Simulation summary

Crystal & Symmetry & Case & Functional & Result & measured \\
\hline
monoclinic GeSiN$_{2}$O & P2$_{1}$ & boron-for-silicon substitution, substitution level 1/6 & r2SCAN & theoretical widest gap near the Fermi level 3.856 eV; theoretical gap between filled and empty levels 0.177 eV & - \\
Y2ScInN4 & Cm & - & HSEsol & theoretical widest gap near the Fermi level 1.926 eV; theoretical gap between filled and empty levels 1.926 eV & - \\
ScCu2InO4 & P-3m1 & under -1% of biaxial strain in the (0001) plane & r2SCAN & theoretical widest gap near the Fermi level 1.068 eV; theoretical gap between filled and empty levels 1.068 eV & - \\
GaAl2As3 & I-4m2 & - & HSE06@PBE & theoretical widest gap near the Fermi level 1.983 eV; theoretical gap between filled and empty levels 1.983 eV & - \\
BaSrZr2O6 & I-42m & - & LDA & theoretical widest gap near the Fermi level 3.428 eV; theoretical gap between filled and empty levels 3.428 eV & - \\
tetragonal GeSi$_{3}$ & P$\bar{4}$m2 & neutral germanium on the silicon site (next to 4 Si), 32-atom simulation cell & PBEsol & theoretical widest gap near the Fermi level 0.276 eV; theoretical gap between filled and empty levels 0.276 eV & - \\
monoclinic Si$_{2}$GeO$_{6}$ & C2 & gallium-for-silicon substitution, substitution level 1/8 & HSE06 & theoretical widest gap near the Fermi level 5.358 eV; theoretical gap between filled and empty levels 0.306 eV; net spin moment of the cell 1 μB; largest spin moment on one atom 0.244 μB & - \\
tetragonal MgZnAl$_{4}$S$_{8}$ & I$\bar{4}$m2 & nickel-for-aluminum substitution, substitution level 1/8 & PBEsol & theoretical widest gap near the Fermi level 0.524 eV; theoretical gap between filled and empty levels 0.000 eV & - \\
orthorhombic AlPb$_{2}$TaO$_{6}$ & Pmm2 & fluorine-for-oxygen substitution (site 4 of 5), 8.33% F-doped & HSE06 & theoretical widest gap near the Fermi level 2.251 eV; theoretical gap between filled and empty levels 0.000 eV & - \\
beta-Ga$_{2}$O$_{3}$ & - & nitrogen-for-oxygen substitution (site 3 of 3), 5.56% N-doped & HSE06@PBE & theoretical widest gap near the Fermi level 3.177 eV; theoretical gap between filled and empty levels 3.177 eV; net spin moment of the cell 1 μB; largest spin moment on one atom 0.299 μB & undoped Ga2O3 (β, C2/m): band gap = 4.7 eV \\
orthorhombic GeSi$_{2}$N$_{4}$ & Imma & neutral germanium-site vacancy, 56-atom simulation cell & HSE06 & theoretical widest gap near the Fermi level 1.293 eV; net spin moment of the cell 4 μB; largest spin moment on one atom 0.531 μB & - \\
rhombohedral BiInO$_{3}$ & R32 & neutral oxygen self-interstitial, 30-atom simulation cell & PBE+D3(BJ) & theoretical widest gap near the Fermi level 1.226 eV; theoretical gap between filled and empty levels 0.081 eV & - \\